ZnTcO3F3 (11-20) surface (R3, no. 146); HSE06, as a correction to r²SCAN+rVV10; HSE06-calculated ionization energy (IE): 10.07 eV; depth of the HSE06 conduction band edge below the vacuum level at the most stable surface: 6.17 eV
CdGa2SnAs4 (103) surface (I-42m, no. 121); HSE06, as a correction to r²SCAN+rVV10; HSE06-calculated ionization energy (IE): 4.92 eV; depth of the HSE06 conduction band edge below the vacuum level at the most stable surface: 4.13 eV
K2NaGaAs2 (100) surface (Ibam, no. 72); HSE06, as a correction to r²SCAN+rVV10; HSE06-calculated ionization energy (IE): 2.96 eV; electron affinity χ calculated with HSE06: 0.99 eV
GeSi2O6 (11-1) surface (C2/c, no. 15); HSE06, as a correction to r²SCAN+rVV10; HSE06-calculated ionization energy (IE): 9.51 eV; depth of the HSE06 conduction band edge below the vacuum level at the most stable surface: 2.89 eV
PbSn9O20 (301) surface (P2/m, no. 10), against: water; HSE06, as a correction to r²SCAN+rVV10; HSE06-calculated ionization energy (IE): 9.05 eV; electron affinity χ calculated with HSE06: 6.58 eV
Pb2HfO6 (010) surface (Pbcn, no. 60), against: Si; HSE06, as a correction to r²SCAN+rVV10; HSE06-calculated ionization energy (IE): 8.17 eV; electron affinity χ calculated with HSE06: 6.09 eV
SbO(AsO4) (P21/c, no. 14), (110) face; HSE06, as a correction to r²SCAN+rVV10; HSE06-calculated ionization energy (IE): 8.95 eV
Li5SbTe (101) surface (P4/mmm, no. 123); HSE06, as a correction to r²SCAN+rVV10; HSE06-calculated ionization energy (IE): 3.37 eV; depth of the HSE06 conduction band edge below the vacuum level at the most stable surface: 2.08 eV
Cs2YCuP2 (001) surface (P-4m2, no. 115); HSE06, as a correction to r²SCAN+rVV10; HSE06-calculated ionization energy (IE): 1.41 eV; depth of the HSE06 conduction band edge below the vacuum level at the most stable surface: -0.48 eV
K3Ir2H9 (R-3c), (01-12) surface; HSE06, as a correction to r²SCAN; HSE06-calculated ionization energy (IE): 4.78 eV; electron affinity χ calculated with HSE06: 1.09 eV
InNHCl (P-3m1), (0001) surface; HSE06, as a correction to r²SCAN+rVV10; HSE06-calculated ionization energy (IE): 8.04 eV; depth of the HSE06 conduction band edge below the vacuum level at the most stable surface: 4.85 eV
Cu(BF4)F2 (001) surface (C2/m, no. 12); HSE06, as a correction to r²SCAN+rVV10; HSE06-calculated ionization energy (IE): 12.30 eV; depth of the HSE06 conduction band edge below the vacuum level at the most stable surface: 9.55 eV
Gd2MgHfO6 (111) surface (P21/c, no. 14), against: GaAs; HSE06, as a correction to r²SCAN; HSE06-calculated ionization energy (IE): 7.62 eV; electron affinity χ calculated with HSE06: 1.28 eV
Na2Bi2HfTi2O10 (100) surface (P21/c, no. 14), against: CdTe; HSE06, as a correction to r²SCAN+rVV10; HSE06-calculated ionization energy (IE): 5.52 eV; electron affinity χ calculated with HSE06: 1.68 eV
Sc2HfO5 (10-1) surface (C2/c, no. 15), against: GaAs; HSE06, as a correction to r²SCAN (remark: about 0.6 eV less on a face of like energy); HSE06-calculated ionization energy (IE): 7.99 eV; electron affinity χ calculated with HSE06: 2.15 eV
Ga(SO4)F (110) surface (C2/c, no. 15); HSE06, as a correction to r²SCAN+rVV10 (remark: about 1.2 eV less on a face of like energy); HSE06-calculated ionization energy (IE): 11.32 eV; depth of the HSE06 conduction band edge below the vacuum level at the most stable surface: 4.66 eV
SrGdCuSe3 (101) surface (Pnma, no. 62); HSE06, as a correction to r²SCAN+rVV10; HSE06-calculated ionization energy (IE): 5.99 eV; depth of the HSE06 conduction band edge below the vacuum level at the most stable surface: 4.12 eV
K2Pb2O3 (301) surface (I213, no. 199), against: GaAs; HSE06, as a correction to r²SCAN+rVV10 (remark: from the mean of two faces 0.3 eV apart; about 1.0 eV more on a face of like energy); HSE06-calculated ionization energy (IE): 3.27 eV; electron affinity χ calculated with HSE06: 1.00 eV
CdClF (0001) surface (R-3m, no. 166); HSE06, as a correction to r²SCAN+rVV10; HSE06-calculated ionization energy (IE): 9.05 eV; depth of the HSE06 conduction band edge below the vacuum level at the most stable surface: 4.42 eV
YInNHS2 (0001) surface (R-3m, no. 166); HSE06, as a correction to r²SCAN; HSE06-calculated ionization energy (IE): 7.48 eV; electron affinity χ calculated with HSE06: 4.30 eV
W3Re2O16 (001) surface (C2, no. 5); HSE06, as a correction to r²SCAN+U+rVV10; HSE06-calculated ionization energy (IE): 9.58 eV; depth of the HSE06 conduction band edge below the vacuum level at the most stable surface: 5.94 eV
YBiO4 (111) surface (P4/nbm, no. 125); HSE06, as a correction to r²SCAN+rVV10 (remark: a learned potential puts a cut that couldn't be used 0.09 J/m² lower); HSE06-calculated ionization energy (IE): 8.23 eV; depth of the HSE06 conduction band edge below the vacuum level at the most stable surface: 5.63 eV
Mg3CdTe3S (11-20) surface (R3m, no. 160), against: water; HSE06, as a correction to r²SCAN+rVV10; HSE06-calculated ionization energy (IE): 6.22 eV; electron affinity χ calculated with HSE06: 3.60 eV
Cd5(SH)S4Cl (010) surface (Pmn21, no. 31); HSE06, as a correction to r²SCAN+rVV10; HSE06-calculated ionization energy (IE): 7.04 eV; depth of the HSE06 conduction band edge below the vacuum level at the most stable surface: 4.80 eV